[DFT (r2SCAN)] Ba₂Ni₂Ag [Immm]: CIELAB lightness L* = 76, colour parameter a* = -1, colour coordinate b* = -1, C* = 2
[DFT (r2SCAN)] Sc₂TiZn₆ [P6/mmm]: CIELAB lightness L* = 77, colour parameter a* = 0.00, colour coordinate b* = 7, C* = 7
[DFT (r2SCAN)] ordered MgHf₀.₅Zr₄.₅ [P4/mmm]: CIELAB lightness L* = 80, colour parameter a* = 2, colour coordinate b* = 2, C* = 3
[DFT (r2SCAN)] Sc₂Mg [P3̄m1]: CIELAB lightness L* = 79, colour parameter a* = 1, colour coordinate b* = -5, C* = 5
[DFT (r2SCAN)] Sr3BO5 [I4/mcm]: CIELAB lightness L* = 22, colour parameter a* = 0.00, colour coordinate b* = -8, C* = 8
[DFT (r2SCAN)] Sc₂Au₂Zn [P4/mbm]: CIELAB lightness L* = 78, colour parameter a* = -3, colour coordinate b* = 3, C* = 4
[DFT (r2SCAN)] Zr2CoAu [P4/mmm]: CIELAB lightness L* = 73, colour parameter a* = 0.00, colour coordinate b* = 5, C* = 5
[DFT (r2SCAN)] TiFe₃ [Cmcm]: CIELAB lightness L* = 77, colour parameter a* = 2, colour coordinate b* = 0.00, C* = 2
[r²SCAN+rVV10] Gd₂SbI₂ [P3̄m1]: CIELAB lightness L* = 61, colour parameter a* = 4, colour coordinate b* = 19, C* = 20
[DFT (r2SCAN)] Ba₂AgIn₂ [C2/m]: CIELAB lightness L* = 79, colour parameter a* = 1, colour coordinate b* = -2, C* = 2
[DFT (r2SCAN)] BaAu2 [P6/mmm]: CIELAB lightness L* = 74, colour parameter a* = -5, colour coordinate b* = 13, C* = 14
[DFT (r2SCAN)] Y2Pd5Zn5 [Pmmm]: CIELAB lightness L* = 80, colour parameter a* = 2, colour coordinate b* = 13, C* = 13